Computed values

BN (#216), Si substitutional on B paired with the H interstitial, +1 charge state, S = 1/2, near-C3v symmetry | DD-PBE0 on HSE06 geometries (remark: this charge is never the stable one) | sum of B atomic spin populations 0.10 electrons | sum of H atomic spin populations 0.47 electrons | sum of N atomic spin populations 0.40 electrons | sum of Si atomic spin populations 0.03 electrons